Calculated properties

We ran r2SCAN on HSE06 geometries on Nb on Hf's site next to interstitial F in monoclinic HfO2 (P21/c) (charge -1, spin 1/2, about C1 symmetry, nucleus: Hf with 7 O at 2.05 to 2.26 Å, 3.42 Å from the atom with the most spin) and found that its net spin on the atom (in its Voronoi cell) is 0.009 electrons.